With r2SCAN+rVV10, we obtain for 61SiO₂–22Al₂O₃–17.1CaO glass (mol%) (remark: a learned potential made the glass) a mass per unit volume of 2.659 g/cm³, a tensile modulus of 81.9 GPa, an average cation CN of 4.43, an average distance between bonded atoms of 1.845 Å and a ΔEf of -3.11 eV/atom.